Au (Fm-3m), free-standing 2.38 nm thick (111) film, 10 atomic layers by RPBE on rescaled r2SCAN geometries (remark: not checked against measurements) → formation energy per atom relative to the parent bulk crystal at 0 K 0.049 eV/atom, excess energy per unit nominal surface area at 0 K 0.51 J/m²
IrAl (Pm-3m), free-standing 1.06 nm thick (110) film, 5 atomic layers by PBEsol on rescaled r2SCAN geometries (remark: not checked against measurements) → formation energy per atom relative to the parent bulk crystal at 0 K 0.334 eV/atom, excess energy per unit nominal surface area at 0 K 2.12 J/m²
orthorhombic iridium monosilicide (Pnma), freestanding NW (wire axis ∥ [001], D = 0.59 nm), wire stoichiometry Ir6Si6, 12 atoms in the 1D unit cell by DFT-r2SCAN (remark: not checked against measurements; partly reconstructed from the ideal cut; magnetic here, unlike the bulk, perhaps spuriously) → formation energy per atom relative to the parent bulk crystal at 0 K 1.500 eV/atom, excess energy per unit nominal surface area at 0 K 2.49 J/m²
Al3Sc (Pm-3m), free-standing 0.93 nm diameter [111] nanowire, 28 atoms per repeat, as Al21Sc7 by DFT-r2SCAN (remark: not checked against measurements; magnetic here, unlike the bulk, perhaps spuriously) → formation energy per atom relative to the parent bulk crystal at 0 K 0.777 eV/atom, excess energy per unit nominal surface area at 0 K 1.69 J/m²
tetragonal niobium monophosphide (I41md), suspended (100)-oriented film, 0.67 nm in thickness,, 4-layer slab by PBEsol on rescaled r2SCAN geometries (remark: not checked against measurements) → formation energy per atom relative to the parent bulk crystal at 0 K 0.845 eV/atom, excess energy per unit nominal surface area at 0 K 2.87 J/m²
cubic PtAl (P213), freestanding NW (wire axis ∥ [111], D = 0.75 nm), wire stoichiometry Al13Pt13, 26 atoms in the 1D unit cell by DFT-r2SCAN (remark: not checked against measurements; partly reconstructed from the ideal cut) → formation energy per atom relative to the parent bulk crystal at 0 K 1.004 eV/atom, excess energy per unit nominal surface area at 0 K 2.09 J/m²
Al (Fm-3m), free-standing 0.4 nm thick (100) film, 2 atomic layers by RPBE on rescaled r2SCAN geometries (remark: not checked against measurements) → formation energy per atom relative to the parent bulk crystal at 0 K 0.478 eV/atom, excess energy per unit nominal surface area at 0 K 0.93 J/m²
CoSi (P213), free-standing 0.42 nm diameter [111] nanowire, 10 atoms per repeat, as Co5Si5 by DFT-r2SCAN (remark: not checked against measurements; partly reconstructed from the ideal cut; magnetic here, unlike the bulk, perhaps spuriously) → formation energy per atom relative to the parent bulk crystal at 0 K 1.572 eV/atom, excess energy per unit nominal surface area at 0 K 2.51 J/m²
cubic cobalt disilicide (Fm-3m), suspended (111)-oriented film, 1.12 nm in thickness,, 11 atomic layers, symmetric Si termination, as-cut d12 = 1.53 Å to the subsurface Si layer by DFT-r2SCAN (remark: not checked against measurements) → formation energy per atom relative to the bulk compound at 0 K (chemical potential of excess atoms taken from silicon in the diamond structure) 0.289 eV/atom, E_excess/A_nominal at 0 K (surplus atoms vs. diamond Si) 2.09 J/m²
hexagonal tantalum mononitride (P-6m2), suspended (0001)-oriented film, 1.88 nm in thickness,, 13-layer slab, Ta-terminated on both sides by PBEsol on rescaled r2SCAN geometries (remark: not checked against measurements) → per-atom excess energy E_exc vs. bulk (0 K, extra atoms vs. Ta metal) 0.242 eV/atom, surface energy per nominal area at 0 K (excess atoms referenced to Ta metal) 3.41 J/m²
cubic platinum (Fm-3m), freestanding NW (wire axis ∥ [110], D = 0.46 nm), 3 atoms per unit cell by DFT-PBEsol (remark: not checked against measurements) → formation energy per atom relative to the parent bulk crystal at 0 K 2.077 eV/atom, excess energy per unit nominal surface area at 0 K 2.52 J/m²
cubic wolfram (Im-3m), suspended (110)-oriented film, 1.79 nm in thickness,, 8-layer slab by DFT-r2SCAN (remark: not checked against measurements) → formation energy per atom relative to the parent bulk crystal at 0 K 0.392 eV/atom, excess energy per unit nominal surface area at 0 K 3.53 J/m²
cubic zirconium mononitride (Fm-3m), suspended (100)-oriented film, 1.83 nm in thickness,, 8-layer slab by PBEsol on rescaled r2SCAN geometries (remark: not checked against measurements) → formation energy per atom relative to the parent bulk crystal at 0 K 0.128 eV/atom, excess energy per unit nominal surface area at 0 K 1.58 J/m²
cubic elemental silver (Fm-3m), suspended (111)-oriented film, 2.37 nm in thickness,, 10-layer slab by RPBE on rescaled r2SCAN geometries (remark: not checked against measurements) → formation energy per atom relative to the parent bulk crystal at 0 K 0.052 eV/atom, excess energy per unit nominal surface area at 0 K 0.54 J/m²
Os (P63/mmc), free-standing 0.48 nm diameter [10-10] nanowire, 6 atoms per repeat by RPBE on rescaled r2SCAN geometries (remark: not checked against measurements) → formation energy per atom relative to the parent bulk crystal at 0 K 2.601 eV/atom, excess energy per unit nominal surface area at 0 K 3.47 J/m²
cubic cobalt monoaluminide (Pm-3m), suspended (110)-oriented film, 1 nm in thickness,, 5-layer slab by RPBE on rescaled PBEsol geometries (remark: not checked against measurements) → formation energy per atom relative to the parent bulk crystal at 0 K 0.289 eV/atom, excess energy per unit nominal surface area at 0 K 1.99 J/m²
cubic ruthenium monoaluminide (Pm-3m), suspended (110)-oriented film, 1.05 nm in thickness,, 5-layer slab by RPBE on rescaled r2SCAN geometries (remark: not checked against measurements) → formation energy per atom relative to the parent bulk crystal at 0 K 0.334 eV/atom, excess energy per unit nominal surface area at 0 K 2.08 J/m²
orthorhombic titanium disilicide (Fddd), freestanding NW (wire axis ∥ [100], D = 0.95 nm), bulk lattice parameters ordered a < b < c, periodic unit Ti8Si16 with 24 atoms by DFT-r2SCAN (remark: not checked against measurements; partly reconstructed from the ideal cut; magnetic here, unlike the bulk, perhaps spuriously) → formation energy per atom relative to the parent bulk crystal at 0 K 0.720 eV/atom, excess energy per unit nominal surface area at 0 K 1.95 J/m²
tetragonal tantalum monophosphide (I41md), freestanding NW (wire axis ∥ [110], D = 0.92 nm), wire stoichiometry Ta10P10, 20 atoms in the 1D unit cell by PBEsol on rescaled r2SCAN geometries (remark: not checked against measurements) → formation energy per atom relative to the parent bulk crystal at 0 K 1.105 eV/atom, excess energy per unit nominal surface area at 0 K 2.63 J/m²
cubic rhodium monosilicide (P213), freestanding NW (wire axis ∥ [111], D = 0.45 nm), wire stoichiometry Rh5Si5, 10 atoms in the 1D unit cell by DFT-r2SCAN (remark: not checked against measurements; partly reconstructed from the ideal cut) → formation energy per atom relative to the parent bulk crystal at 0 K 1.400 eV/atom, excess energy per unit nominal surface area at 0 K 1.96 J/m²
Ir (Fm-3m), free-standing 1.11 nm thick (111) film, 5 atomic layers by DFT-r2SCAN (remark: not checked against measurements) → formation energy per atom relative to the parent bulk crystal at 0 K 0.401 eV/atom, excess energy per unit nominal surface area at 0 K 2.50 J/m²
cubic rhodium aluminide (Pm-3m), suspended (111)-oriented film, 1.8 nm in thickness,, 21-layer slab, Al-terminated on both sides by RPBE on rescaled r2SCAN geometries (remark: not checked against measurements) → per-atom excess energy E_exc vs. bulk (0 K, extra atoms vs. Al metal) 0.126 eV/atom, surface energy per nominal area at 0 K (excess atoms referenced to Al metal) 1.34 J/m²
Ru (P63/mmc), free-standing 3.05 nm thick (10-10) film, 26 atomic layers, both faces Ru-terminated and cut 0.78 Å above the next layer by PBEsol on rescaled r2SCAN geometries (remark: not checked against measurements) → formation energy per atom relative to the parent bulk crystal at 0 K 0.187 eV/atom, excess energy per unit nominal surface area at 0 K 3.42 J/m²
tetragonal moly disilicide (I4/mmm), freestanding NW (wire axis ∥ [100], D = 1.06 nm), wire stoichiometry Mo7Si14, 21 atoms in the 1D unit cell by RPBE on rescaled r2SCAN geometries (remark: not checked against measurements) → formation energy per atom relative to the parent bulk crystal at 0 K 0.701 eV/atom, excess energy per unit nominal surface area at 0 K 2.18 J/m²